Crystal & Case & Theory & Remark & Result \\
\hline
In$_2$O$_3$ (amorphous) & O atom (neighbours In at 2.07 Å (which has 4 O), In at 2.11 Å (5 O), In at 2.16 Å (6 O); 2.58 Å from the defect) at an O vacancy (charge 0; the missing O was bonded to 3 In; nearest metals In at 1.7 Å, In at 2.1 Å, In at 2.3 Å, In at 3.3 Å and In at 4.0 Å) & HSE06 on r2SCAN geometries & such values missed their lab check; a learned potential made the glass; the structure isn't a minimum in HSE06; it may ionize in a larger cell & oxygen-17 quadrupolar coupling C_Q 6.13 MHz; electric-field-gradient (EFG) asymmetry η 0.58 \\
substitutional Ge at a site 3.1 Å below the W(100) surface & - & rev-vdW-DF2 & this method missed its lab check on pure metals & substitution energy of Ge for W relative to bulk Ge and bulk W 1.03 eV; E$_{seg}$ (vs. equivalent site 4.6 Å deep, negative when this site is preferred) -0.47 eV \\